DFT (r2SCAN) gives a tin–vacancy defect pair (Sn_Ga–V_O) in β-Ga2O3 (charge +1, O position with CN 3 and d(O–Ga) = 1.84–1.94 Å, plus Ga position with CN 4 and d(Ga–O) = 1.84–1.87 Å) (remark: such values missed their lab check, which had only other elements) an initial-state Ga 2p core-level binding-energy shift relative to the perfect crystal, averaged over 2 atoms 2.6 Å from the defect center of 0.89 eV and a Ga 2p binding energy shift relative to defect-free bulk in the initial-state approximation (single atom 3.3 Å from the defect centre) of 0.30 eV.
DFT (r2SCAN) gives a nitrogen-site vacancy in GaN (defect charge of +3) (remark: such values missed their lab check, which had only other elements) an initial-state Ga 2p core-level binding-energy shift relative to the perfect crystal, averaged over 2 atoms 2.3 Å from the defect center of 2.08 eV, an initial-state Ga 2p core-level binding-energy shift relative to the perfect crystal (single atom 2.4 Å from the defect center, lower value of the 2 inequivalent sites at that distance) of 1.96 eV and a Ga 2p BE(defective) − BE(pristine), initial state only, single atom, higher-valued of 2 kinds of site at 2.4 Å from the defect centre of 2.08 eV.